First-principles data

r²SCAN gives rock-salt hafnium nitride a ΔEf of -1.9 eV atom⁻¹. In the lab, HfN (Fm-3m) shows a formation enthalpy of -369.3 kJ/mol (298 K).
r²SCAN+D4 gives Hf2C (space group R-3m) a magnetization M of 0.0 μB per atom.
HSE predicts that Ca2IrNbO6 (space group P21/c) has a calculated direct gap Eg^dir of 2.52 eV and a calculated Eg (with SOC) of 2.37 eV.
GGA-PBEsol predicts that Nb4BAs3 (space group P63/mmc) has a volumetric mass density of 7.96 g/cm3, an E_hull (compound itself excluded from the hull) of 23 meV atom⁻¹ and a density of states at the Fermi energy of 0.27 per eV per atom.
r²SCAN predicts that the (01-12) surface of HfTi2N3 (space group P-3m1) has a surface energy of 1.5 J/m2.
GGA-PBEsol gives Cu21OTe16 (space group Pm) a volume per atom of 19 Å³/atom.
r²SCAN+rVV10 predicts that Ga9Sb13 (space group Amm2) has a volumetric mass density of 5.57 g/cm3, an E_hull (compound itself excluded from the hull) of 39 meV atom⁻¹ and an atomisation energy per atom of 3.02 eV atom⁻¹.
r²SCAN+rVV10 gives CuAu3Ga3AlTe8 (space group P-4) a ΔEf of -0.3 eV atom⁻¹.
HSE predicts that Li3InBi2 (space group I-42d) has a calculated direct gap Eg^dir of 0.51 eV.
r²SCAN+rVV10 predicts that (NOF2)(BF4) (space group P1) has a volumetric mass density of 2.49 g/cm3, an E_hull (compound itself excluded from the hull) of 53 meV atom⁻¹ and an atomisation energy per atom of 3.82 eV atom⁻¹.
r²SCAN gives the (110) surface of chalcopyrite LiInTe2 (space group I-42d) a surface energy of 0.3 J/m2.
r²SCAN predicts that Ta3Zn3N (space group Fd-3m) has a volume per atom of 14 Å³/atom.